Calculated properties

RuCoNi (C2/m), +3% uniaxial strain along [010]
functional: vdW-DF-C09
magnetic moment: 0.62 μB per atom

Li3Mn2La (P6/mmm), +2.4% uniaxial strain along [1-100]
functional: PBEsol
magnetic moment: 0.00 μB per atom

PbCuCoFe (F-43m)
functional: PBE
magnetic moment: 1.00 μB per atom

SnMnNP (P3m1), +1% uniaxial strain along [1-100], other dimensions held
functional: PBE
magnetic moment: 0.55 μB per atom

CoNiO2 (R-3m), on the lattice of PtCoO2
functional: PBEsol
magnetic moment: 0.17 μB per atom

MnGeN2 (P3m1), -1% biaxial strain in the (0001) plane
functional: PBEsol
remark: not the ground state
magnetic moment: 0.56 μB per atom

CrCuCs2O4 (Cmc2_1)
functional: PBE+U
magnetic moment: 0.12 μB per atom

RhFeSc (Imma), +3% biaxial strain in the (001) plane
functional: PBE
magnetic moment: 0.75 μB per atom

GaCo3Mn3Ge (P4mm)
functional: optB86b-vdW
magnetic moment: 1.20 μB per atom

Ni3CoFe2B6 (Amm2), -2.25% biaxial strain in the (010) plane
functional: revTPSS
magnetic moment: 0.22 μB per atom

NdGa (Cmcm), +2% biaxial strain in the (010) plane
functional: PBE
magnetic moment: 1.76 μB per atom

L10 FeNi
functional: WC
magnetic moment: 1.58 μB per atom
lab value: Fe0.5Ni0.5 (alloy, Fm-3m): saturation moment per atom 1.56 μB (single crystal, 300 K, disordered, volume magnetization)

Ni3Pt3Fe2 (C2/m), -1% biaxial strain in the (001) plane
functional: PBE
magnetic moment: 1.06 μB per atom

MnTiN (I-4m2)
functional: PBE
magnetic moment: 0.84 μB per atom

VHfS4 (P-6m2), spins ferromagnetic
functional: vdW-DF-C09
magnetic moment: 0.10 μB per atom

orthorhombic Ni2SrP2
functional: PBE
magnetic moment: 0.00 μB per atom

MnYTeO6 (C2/c)
functional: PBE+U
magnetic moment: 0.44 μB per atom

Al2CoO4 (Fd-3m), +2.4% biaxial strain in the (001) plane
functional: HSE06
magnetic moment: 0.00 μB per atom

L12 MnNi3 (Pm-3m)
functional: revPBE
magnetic moment: 1.27 μB per atom
lab value: saturation moment per atom 1.02 μB (Cu3Au type (L1_2))

Fe3Co2Ni (P-3m1)
functional: PBE
magnetic moment: 2.11 μB per atom

SnMnO4 (Cmmm)
functional: LDA+U
magnetic moment: 0.50 μB per atom

Fe4Co4CO (Pmmm)
functional: PBEsol
magnetic moment: 1.51 μB per atom

Ni9Fe2Mn (Cmmm), at 6 GPa
functional: r2SCAN
magnetic moment: 1.32 μB per atom

Heusler SnMnNi2 (Fm-3m), -2.25% biaxial strain in the (111) plane
functional: revTPSS
magnetic moment: 1.01 μB per atom
lab value: unstrained SnMnNi2 (Fm-3m): saturation moment per atom 1.02 μB